Simulation summary

- SnIr2Y5 [I4/mcm], 119Sn Mössbauer spectroscopy: DFT (r2SCAN) Sn Mössbauer isomer shift with respect to CaSnO3 or SnO2 1.78 mm/s, tin quadrupole splitting Δ 0.25 mm/s, Sn-site V_zz -2.99 ×10²¹ V/m², EFG asymmetry (Sn) 0.00
- Ba8InSn2 [Immm], 119Sn Mössbauer spectrum: DFT (r2SCAN) Sn Mössbauer isomer shift with respect to CaSnO3 or SnO2 1.95 mm/s
- SnPd2Sr5 [I4/mcm], 119Sn Mössbauer spectroscopy: DFT (r2SCAN) Sn Mössbauer isomer shift with respect to CaSnO3 or SnO2 1.92 mm/s, tin quadrupole splitting Δ -0.10 mm/s, Sn-site V_zz 1.23 ×10²¹ V/m², EFG asymmetry (Sn) 0.00